First-principles data

- Sc2HI3 (C2/m): r2SCAN+rVV10 DOS(EF) 0.21 per eV per atom
- Ag2 Ba2 Sn1 (C2/c, monoclinic): r²SCAN DOS(EF) 0.10 per eV per atom
- Ba2 Ga1 Pd3 (Cmcm, orthorhombic): r²SCAN DOS(EF) 0.36 per eV per atom
- Ti3Mn2Cu (P4/mmm): r²SCAN DOS(EF) 0.97 per eV per atom
- Ba3 O7 Rh2 (I4/mmm, tetragonal): r²SCAN DOS(EF) 0.48 per eV per atom
- F6 Rb5 (C2/m, monoclinic): r²SCAN DOS(EF) 1.12 per eV per atom
- B2 Cr1 W1 (Amm2, orthorhombic): r²SCAN DOS(EF) 0.52 per eV per atom
- Ba1 Ga2 Mg1 Pt1 (Imm2, orthorhombic): r²SCAN DOS(EF) 0.41 per eV per atom
- Ga1 Pd2 Pt1 (Fmmm, orthorhombic): r²SCAN DOS(EF) 0.57 per eV per atom
- Ga1 Pd2 Y6 (Immm, orthorhombic): r²SCAN DOS(EF) 0.69 per eV per atom
- MgAgIn (P-6m2): r²SCAN DOS(EF) 0.28 per eV per atom
- Co2 Pt1 Te4 (Fd-3m, cubic): r²SCAN DOS(EF) 0.32 per eV per atom